DFT results

Crystal  Case  Method  Remark  Nuclear quadrupole coupling constant C_Q of ⁷¹Ga [MHz]  Quadrupole asymmetry parameter η
melt-quenched amorphous InGaZnO4 (quench rate 270 K/ps)  Ga atom (bonded to 4 O; 3.15 Å from the defect) at interstitial H (charge -1; as H on metal; nearest metals Zn at 1.6 Å, Zn at 2.0 Å, In at 2.7 Å, Ga at 2.8 Å and Zn at 3.1 Å)  r2SCAN  such values missed their lab check; a learned potential made the glass; usually not the lowest form at this charge; includes a lasting rearrangement of the glass  -20.3  0.63